* tetragonal Sc3Rh2Ag (110) surface (P4/mmm), 9.0 Å thick layer: BEEF-vdW density of states within about 0.2 eV of the Fermi energy 0.707 states/eV per atom
* rhombohedral Sc4RhAu2Ag (R-3m): DFT-PBEsol density of states within about 0.2 eV of the Fermi energy 0.789 states/eV per atom, G_VRH 31.55 GPa, Young's modulus (Voigt–Reuss–Hill average) 86.85 GPa, elastic modulus C11 170.5 GPa, elastic modulus C12 96.93 GPa, elastic modulus C13 83.97 GPa